| Crystal | Space group | Theory | Energy of formation [eV per atom] |
|---|---|---|---|
| CsAg5Te3 | P42/mnm | PBEsol | -0.27 |